Simulation summary

Within hybrid DFT (HSE06), a neutral Zn-on-Sr antisite in O1 Sr1 Te1 Zn1 [P6₃mc] (32-atom cell) is found to have a theoretical widest gap near the Fermi level of 2.371 eV and a theoretical gap between filled and empty levels of 2.371 eV.